PBE+D3 predicts that the (10-10) face of trigonal Al₂Zn (space group P-3m1, trigonal) (film thickness 7.3 Å) has a work function of 4.10 eV.
r2SCAN predicts that a (100) film of WTa (thickness: approx. 11 Å) has a work function of 4.00 eV.
LDA predicts that the (10-10) face of L11 CuNi (space group R-3m, rhombohedral) (film thickness 6.4 Å) has a work function of 5.11 eV.
r2SCAN gives the (10-10) face of trigonal Ta₂ZrC₃ (space group P-3m1, trigonal) (film thickness 8.3 Å) a work function of 4.53 eV.
r2SCAN predicts that a sheet of Nb2S3Te (space group Pmn21) (3 layers) (remark: doubtful) has a work function of 5.89 eV.
WC predicts that the (001) face of tetragonal Bi₂ZnO₆ (space group P4₂/mnm, tetragonal) (film thickness 19.9 Å) has a work function of 6.67 eV.
PBEsol gives the (110) surface of NbP (space group I41md) (8.2 Å film) a work function of 4.01 eV.
PBE predicts that the (110) surface of Hf6C5 (space group C2/m) (9.4 Å film) has a work function of 2.91 eV.